First-principles data

1. AlInGa2S6 (R3): HSEsol (remark: doubtful: it includes the strain energy of another functional's geometry) enthalpy of mixing ΔH_mix from the R3c end members InGaS₃ and AlGaS₃ 1.716 meV per atom